PBE+D3(BJ) gives the (110) InGa2As3 surface (Cmc21, #36) (d_slab = 8.0 Å) an IP of 5.10 eV. TPSS gives the (001) TiGeO4 surface (P21/c, #14) (d_slab = 7.4 Å) an IP of 6.63 eV. DFT (PBEsol) gives the (010) surface of marcasite-type OsP2 (Pnnm) (11.8 Å film) an IP of 5.39 eV. LAK gives the (001) TiGe2O6 surface (C2, #5) (d_slab = 11.6 Å) an IP of 8.76 eV. LAK gives the (11-20) SnGe2S3 surface (P3m1, #156) (d_slab = 3.8 Å) an IP of 5.10 eV. PBEsol+D3(BJ) predicts that a sheet of InGaSe2 (P3m1) (2 layers) has an IP of 5.48 eV. HSEsol gives a freestanding sheet of HfS2 an IP of 6.92 eV. DFT-LDA gives the (110) surface of chalcopyrite CuGaSe2 (I-42d) (4.0 Å film) an IP of 5.74 eV. DFT-LDA gives a freestanding sheet of Sb2S3 (C2/m, #12) (1 ML) an IP of 6.22 eV. r2SCAN+rVV10 predicts that a sheet of Janus SnSSe (P3m1) (3 layers) (remark: doubtful) has an IP of 6.69 eV. DFT (PBEsol) predicts that the (110) rock-salt BaS surface (Fm-3m, #225) (d_slab = 11.2 Å) has an IP of 3.73 eV. When BaS (cubic, Fm-3m) is measured, the ionisation energy is 4.9 eV (298 K, photoelectric threshold). DFT (PBEsol) gives the (11-20) surface of Mg2STe (P3m1) (6.4 Å film) an IP of 5.72 eV. optB88-vdW gives the (001) scheelite-type ZrGeO4 surface (d_slab = 5.3 Å) an IP of 7.50 eV. DFT (PBE) gives the (0001) surface of β-Si3N4 (P63/m) (7.3 Å film) an IP of 5.77 eV. DFT (PBE) predicts that the (11-20) surface of MnZn4Se5 (R3m) (8.2 Å film) has an IP of 5.08 eV. HSE06 hybrid DFT gives a (001) slab of CsCl (around 14 Å in thickness) an IP of 6.74 eV. DFT (PBE) gives the (100) ordered Sn0.25Si0.75 surface (Fmm2, #42) (8.1 Å layer with hydrogen surface passivation) an IP of 4.75 eV. PBEsol+D3(BJ) gives a freestanding sheet of BiSb3S3Te3 (Cm, #8) (2 monolayers) (remark: doubtful) an IP of 5.78 eV. DFT (PBE) predicts that the (11-20) surface of In3GaAlSb5 (R3m) (4.5 Å film) has an IP of 4.88 eV. DFT-LDA gives the (100) surface of KLaTi2O6 (I-42m) (5.5 Å film) an IP of 5.41 eV. PBE+D3(BJ) gives the (110) B1 CaO surface (d_slab = 3.4 Å) an IP of 3.82 eV. DFT-LDA predicts that the neutral Cl vacancy in a sheet of CrOCl (24-site supercell) (remark: doubtful) has an IP of 5.43 eV. WC predicts that the (11-20) LiYNCl surface (R3m, #160) (d_slab = 7.0 Å) has an IP of 3.66 eV. r2SCAN+D4 predicts that the (110) CsCl-type KCl surface (d_slab = 15.9 Å) has an IP of 5.85 eV. In experiments on KCl (phase not stated), the ionisation energy is 8.6 eV (valence band below vacuum level, electron absorption).